Compound & Space group & Case & Method & Result \\
\hline
tetragonal Rh$_{2}$MoMg & P4/mmm & - & LDA & volume per atom 14.3 Å³/atom \\
rhombohedral BSiPN$_{4}$ & R3 & +4.5% biaxial strain in the (10-10) plane & PBEsol & E(ε) − E(0) 64.26 meV atom⁻¹; mean in-plane stress σ$_{∥}$ (positive = tensile) 18.34 GPa \\
hexagonal Nb$_{3}$W$_{2}$C$_{5}$ & P-6m2 & - & MACE-MPA-0 (machine-learned potential) & elastic stiffness constant C$_{44}$ 102.8 GPa; ν$_{VRH}$ 0.333; aggregate compressional wave velocity V$_{P}$ 7.164 km s⁻¹; transverse sound velocity v$_{t}$ of the polycrystalline aggregate 3.587 km s⁻¹; θ$_{D}$^el 537.3 K \\
orthorhombic PtIrCa$_{2}$N$_{2}$ & Pmmm & - & SevenNet-l3i5 (machine-learned potential) & E$_{f}$ -0.63 eV/atom \\
orthorhombic InCu$_{4}$Pd & Cmmm & - & r2SCAN & DOS within ~0.4 eV of E$_{F}$ 0.331 states/eV per atom \\
LuPt2Si2 & I4/mmm & on the lattice of LuCr2Si2 & PBEsol & DOS within ~0.2 eV of E$_{F}$ 0.387 states/eV per atom \\
GaVO4 & F-43m & - & r2SCANh & volume per atom 22.2 Å³/atom \\
tetragonal BeCN$_{2}$ & I-4m2 & at 5 GPa & evGW0@PBEsol & calculated energy band gap 6.27 eV \\